DFT results

crystal & symmetry & system & theory & remark & result \\
\hline
V_Si near the interface in SiO$_2$/4H-SiC model 3, with SiO$_2$ on both polar faces & - & z = 5.8 Å on the 4H-SiC side of interface 1 (Si-face (0001) 4H-SiC against SiO$_2$), bonded to 4 C atoms & r²SCAN & one site in one model; one charge is only metastable; the same calculation in HSE06 missed its lab check & defect level (-3/-4) above E$_V$ of 4H-SiC 3.03 eV \\
reaction Sc(Me-amd)3(g) + 3/2 [AlH(CH3)2]2(g) → Al3Sc(s) + 3 CH3CHNCH3(g) + 3/2 C2H4(g) + 3 HCN(g) + 3 H2(g) + 3 CH4(g) & - & Me-amd: N,N'-dimethylacetamidinate & r²SCAN+rVV10//rev-vdW-DF2 & this method missed its lab check, putting depositions too far uphill & reaction free energy ΔG(T = 300 °C, p$_i$ = 1 bar for each gas) 0.45 eV; reaction free energy ΔG(T = 400 °C, p$_i$ = 1 bar for each gas) -0.96 eV \\
hydroxylated ($\bar{1}$11) surface of monoclinic HfO$_2$ with 2.3 terminal and 2.3 bridging OH groups per nm² & - & O atom (bonded to C and Hf; one of 2 alike) of intact adsorbed Hf(OiPr)4, adsorbed at an areal density of 0.57/nm² & PBEsol ΔSCF on r²SCAN+rVV10 geometries & its lab check passed, but had no case like this & O 1s binding energy (referenced to the vacuum level of the adsorbate-free surface, calibrated to one measured line) 535.81 eV; O 1s CLS relative to the substrate component 0.46 eV \\
abstraction Ta(CH$_3$)$_3$Cl$_2$(g) + GeH$_3$(g) → Ta(CH$_3$)$_3$Cl(g) + GeH$_3$Cl(g) & - & - & ωB97M-V//ωB97X-D3(BJ) & this method missed its lab check on transition metals' reaction enthalpies; strong spin-orbit coupling is left out & ΔH$_{rxn}$ at 298 K 9.7 kJ mol⁻¹; Gibbs free energy change for the reaction at 100 °C and 1 bar -2.4 kJ mol⁻¹; Gibbs free energy change for the reaction at 200 °C and 1 bar -6.3 kJ mol⁻¹; Gibbs free energy change for the reaction at 300 °C and 1 bar -10.4 kJ mol⁻¹; Gibbs free energy change for the reaction at 400 °C and 1 bar -14.5 kJ mol⁻¹ \\
InAlP$_2$ & P$\bar{4}$m2, #115 & H substitutional on P & DD-RSH-CAM & a charge may not be stable & lowest stable charge state q -2 e \\
amorphous-phase WO$_3$ & - & reaction W-O + H2S → W-SH + H-O of one molecule with one W-O bond, at one 1.7 Å bond picked for a low product, with the attacked W bonded to 4 O, and the leaving O to 1 W & r²SCAN on r²SCAN+rVV10 geometries & barely checked against measurements; a learned potential made the glass; other bonds change too; its cells are open ones, with large voids; probably about 0.2 eV too low, to judge by coupled cluster on molecules; the search is unsure in glasses with a metal; the attacked bond doesn't fully break & activation barrier ΔE‡ referenced to the molecule's most stable precursor state at the bond 0.74 eV \\
hydroxylated (111) surface of bixbyite-type In$_2$O$_3$ with a bridging OH coverage of 3.4 nm⁻² & - & N atom (in C6H18N3Ti; bonded to 2 C and Ti, and to In of the surface; one of 2 alike) of the adsorbed product of the step O-H* + Ti(NMe2)4 → O-Ti(NMe2)3* + HNMe2, adsorbed at an areal density of 0.56/nm² & r²SCAN ΔSCF on r²SCAN+rVV10 geometries & not checked against measurements; the product may have lower forms & ΔE$_B$(N 1s) relative to N bound to 2 C and Ti in TDMAT vapor -0.47 eV; initial-state part of the N 1s shift (relative to N bonded to 2 C and Ti in gaseous Ti(NMe2)4) 0.59 eV; final-state (screening) part of the N 1s shift (relative to N bonded to 2 C and Ti in gaseous Ti(NMe2)4) -1.06 eV \\
substitutional niobium on an tungsten site in a-Ni$_{55}$W$_{45}$ & - & unweighted average over sites & r²SCAN & not checked against measurements; a learned potential made the glass; only 1 site gave a value & ΔE$_{sub}$, reference: bulk Nb, bulk W -0.55 eV \\
the gas-phase oxidative addition CoH(PF3)3 + CH3CH2I → CoH(C2H5)I(PF3)3 & - & - & transition-state theory with Eckart tunneling on PBE0-D3(BJ)//ωB97X-D3(BJ) & the same calculation in ωB97M-V missed its lab check on rates; may be far slower at low pressure; backside and radical paths weren't searched & log₁₀[k$_∞$(100 °C)/(cm³ molec⁻¹ s⁻¹)] -21.1; log₁₀[k$_∞$(200 °C)/(cm³ molec⁻¹ s⁻¹)] -20.0; log₁₀[k$_∞$(300 °C)/(cm³ molec⁻¹ s⁻¹)] -19.2; log₁₀[k$_∞$(400 °C)/(cm³ molec⁻¹ s⁻¹)] -18.7 \\
film of SiO$_2$ on (001) Si$_{0.75}$Ge$_{0.25}$ fully strained to Si & - & O atom (bonded to 2 Si at 1.65 to 1.66 Å with an angle of 147°; 2.5 Å from the defect's centre; 1.2 Å into the amorphous SiO2 from the interface) at a Si dangling bond (backed by two Si and one Ge, a model of the Pb1 centre) with added OH (charge 0; 0.2 Å into the amorphous SiO2 from the interface) in a stack & r²SCAN ΔSCF on HSE06 geometries & atoms' shifts narrowly missed their lab check; one small model of the interface; the alloy is an ordered stand-in & defect-induced shift in the O 1s binding energy of the same atom 0.39 eV \\
amorphous SiO$_2$ surface at a coverage of 4.1 OH per nm² & - & surface O atom (bonded to Si, and to Zr of the adsorbate; 0.5 Å below the adsorbate-free surface's top heavy atom; one of 3 alike) beside the adsorbed product of the step O-H* + (O)2Zr(C5H5)(NMe2)* → (O)3Zr(C5H5)* + HNMe2 (earlier: ZrCp(NMe2)3 binds at O-H and loses NMe2 as HNMe2, then the grafted group loses NMe2 as HNMe2 to another O-H), adsorbed at an areal density of 0.69/nm² & PBEsol ΔSCF on r²SCAN+rVV10 geometries & its lab check passed, but had no case like this; one small patch, and a learned potential made the glass; the surface is metastable, as it has a lower form; the product may have lower forms & O 1s binding energy (referenced to the vacuum level of the adsorbate-free surface, calibrated to one measured line) 536.99 eV; O 1s CLS relative to the substrate component -1.18 eV \\
the reactant complex of the gas-phase insertion IrCl(CO)3 + SiF2 → Ir(SiClF2)(CO)3 & - & singlet & r²SCAN-D4//ωB97X-D3(BJ) & not checked against measurements & ΔH(298 K) relative to separated reactants -99.7 kJ mol⁻¹ \\
gaseous Fe(CO)4(PF3) & - & name: tetracarbonyl(trifluorophosphine)iron & ωB97X-D3(BJ) & - & E$_{ZPE}$ 1.248 eV \\
the reaction SiH4* → SiH3* + H* on Si-terminated NiSi2(111) precovered with 7.8 CO per nm² & - & 1.15 nm² cell & rev-vdW-DF2 & this method missed its lab check on clean surfaces' barriers; the surface itself rearranges; the layer rearranges into a lower form than its reference; an adsorbed state may be short-lived; the layer has a lower arrangement that the search missed; counts from the reactant's rearranged layer; the top may be too high, as its layer is in a higher form than the reactant's; the layer is metastable; only an estimate, as no saddle converged & activation energy from the adsorbed reactant 0.64 eV \\
bare AlN(10-10) & - & ordered monolayer of the phosphonic acid C4H11O3P (R-PO(OH)2 → RPO3H* + H*, R = butyl, H* on a surface anion), 2.59 molecules per nm², 2 per cell & rev-vdW-DF2 & protons moved, so the layer isn't quite the equation's product & total number of gauche linkages in the tails 0 per cell; mean number of surface anchoring bonds 2 per molecule; average O–Al bond length (molecule–surface) 1.77 angstrom \\
amorphous 1:4:1 indium-gallium-zinc oxide & - & Zn atom (bonded to 4 O; 2.88 Å from the defect) at an O vacancy holding two H (charge 0; as two H on metals; the missing O was bonded to 3 Ga; nearest metals Ga at 2.1 Å, Ga at 2.3 Å, Ga at 2.9 Å, Zn at 3.0 Å and Ga at 3.2 Å) & r²SCAN & not checked against measurements; a learned potential made the glass; includes a lasting rearrangement of the glass; with the core hole its sign may differ & Zn 1s binding energy shift without final-state effects, relative to the Zn average in the defect-free film -0.09 eV; initial-state Zn 1s core-level binding energy shift relative to the same atom in the defect-free structure -0.04 eV \\